Q: What does r2SCAN give for MgTiAs2O8 (Cmm2, no. 35)?
A: The theoretical density is 5.00 g/cc, the energy relative to competing phases is 99 meV/atom and the E_coh is 4.97 eV/atom.

Task: estimate the r2SCAN result for K6NpB48 (Pm-3m).
Answer: theoretical density 2.80 g/cc, energy relative to competing phases 49 meV/atom, E_coh 5.67 eV/atom and electronic DOS g(EF) 0.16 per eV per atom

Task: estimate the r²SCAN+U result for BeMn(BO3)2 (R-3, no. 148).
Answer: cell volume per atom 8 Å³/atom

Q: What does r²SCAN+rVV10 give for Li2HgSnTe4 (I-42m, no. 121) (temperature: 300)?
A: The largest principal value of the r2SCAN BTE lattice thermal conductivity tensor at 300 K is 1.57 W m⁻¹ K⁻¹, the isotopically pure average lattice thermal conductivity at 300 K (r2SCAN, BTE) is 1.37 W m⁻¹ K⁻¹, the Γ_4ph/Γ_total of heat-carrying phonons at 300 K (r2SCAN, BTE) is 30.8 %, the phonon mean free path at 50% cumulative lattice thermal conductivity at 300 K (BTE, r2SCAN) is 28.9 nm, the lattice thermal conductivity along the a axis at 300 K from the Boltzmann transport equation with r2SCAN is 1.57 W m⁻¹ K⁻¹ and the b-axis κl at T = 300 K obtained by solving the BTE with the r²SCAN functional is 1.57 W m⁻¹ K⁻¹.

Task: estimate the r2SCAN result for Hf4TeS (P-3m1) (no spin).
Answer: theoretical density 11.38 g/cc, E_coh 5.96 eV/atom and electronic DOS g(EF) 0.332 per eV per atom

Task: estimate the r²SCAN+rVV10 result for Li2BiSbSe4 (R-3m, no. 166).
Answer: E_f -0.8 eV/atom

Task: estimate the r2SCAN result for ZnSi2PN5 (P21, no. 4).
Answer: lattice thermal conductivity along the a axis at 300 K from the Boltzmann transport equation with r2SCAN 22.50 W m⁻¹ K⁻¹, b-axis κl at T = 300 K obtained by solving the BTE with the r²SCAN functional 42.33 W m⁻¹ K⁻¹, c-axis phonon thermal conductivity κph at T = 300 K (Boltzmann transport equation, r²SCAN meta-GGA) 38.85 W m⁻¹ K⁻¹, phonon mean free path at 50% cumulative lattice thermal conductivity at 300 K (BTE, r2SCAN) 442.1 nm, isotopically pure average lattice thermal conductivity at 300 K (r2SCAN, BTE) 35.75 W m⁻¹ K⁻¹ and Γ_4ph/Γ_total of heat-carrying phonons at 300 K (r2SCAN, BTE) 2.8 %

Task: estimate the r2SCAN result for Cs2Co3NbS4 (C222, no. 21).
Answer: calculated energy gap 0.0 eV